Calculated properties

r²SCAN on HSE06 geometries gives Hf on Ge's site next to a vacancy of O in α-quartz GeO2 in P3121 (charge +1, spin 1/2, about C1 symmetry, nucleus: Ge with 4 O at 1.73 to 1.75 Å, 3.19 Å from the atom with the most spin) (remark: this charge is never the stable one; the isotropic part lacks core polarization) an a_iso(⁷³Ge) of -27.6 MHz and a ⁷³Ge dipolar hyperfine constant T (A∥ = a_iso + 2T) of -1.14 MHz.